Computed values

When BH2 adsorbed on Mo(321) already carrying 6.3 I adatoms per square nanometre (1.11 nm² surface supercell) is calculated with rev-vdW-DF2, the net adsorbate charge (Bader partitioning of the electron density) is -0.74 e, the ΔΦ_ads is -0.10 eV and the maximum harmonic vibrational wavenumber of the adsorbate is 1904 cm-1. We ran rev-vdW-DF2 on SiH2OC(CH3)(CHC(CH3)(O)) on the (10-11) surface of ruthenium (remark: some starts fell apart, so it may be short-lived) and found that its net adsorbate charge (Bader partitioning of the electron density) is -0.66 e, its ΔΦ upon adsorption (1 adsorbate per 0.93 nm²) is -0.91 eV and its maximum harmonic vibrational wavenumber of the adsorbate is 3039 cm-1. When COOH adsorbed on Rh(211) already carrying 5.6 Cl adatoms per square nanometre (1.07 nm² surface supercell) is calculated with rev-vdW-DF2 (remark: the layer rearranges into a higher form than its reference, and a lower one may exist), the net adsorbate charge (Bader partitioning of the electron density) is -0.20 e, the ΔΦ_ads is 0.18 eV and the maximum harmonic vibrational wavenumber of the adsorbate is 3471 cm-1. We ran rev-vdW-DF2 on HCO adsorbed on Ir(211) already carrying 12.8 F adatoms per square nanometre (1.09 nm² surface supercell) (remark: the layer rearranges into a higher form than its reference, and a lower one may exist) and found that its net adsorbate charge (Bader partitioning of the electron density) is -0.02 e, its ΔΦ_ads is -0.61 eV and its maximum harmonic vibrational wavenumber of the adsorbate is 2950 cm-1. When SiHI2 adsorbed on Si-terminated tetragonal WSi2(112) precovered with 14.5 F per nm² (1.24 nm² cell) is calculated with rev-vdW-DF2 (remark: the surface itself rearranges; the layer rearranges into a higher form than its reference, and a lower one may exist; the layer has a lower arrangement that the search missed; may include a further rebuilding of the surface), the net adsorbate charge (Bader partitioning of the electron density) is 0.16 e, the ΔΦ_ads is -0.47 eV and the maximum harmonic vibrational wavenumber of the adsorbate is 2127 cm-1. When SiH4 adsorbed on Si-terminated Mo3Si(110) precovered with 3.7 PF3 per nm² (1.35 nm² cell) is calculated with rev-vdW-DF2 (remark: the layer rearranges into a higher form than its reference, and a lower one may exist), the net adsorbate charge (Bader partitioning of the electron density) is -0.26 e, the ΔΦ_ads is -0.13 eV and the maximum harmonic vibrational wavenumber of the adsorbate is 2148 cm-1. We ran rev-vdW-DF2 on the RuH2(PF3) adsorbate on the Al/Ru-terminated RuAl(110) facet (remark: a ligand is bound by another atom than usual; some starts fell apart, so it may be short-lived) and found that its net adsorbate charge (Bader partitioning of the electron density) is -0.73 e, its ΔΦ upon adsorption (1 adsorbate per 1.01 nm²) is 0.06 eV and its maximum harmonic vibrational wavenumber of the adsorbate is 1471 cm-1.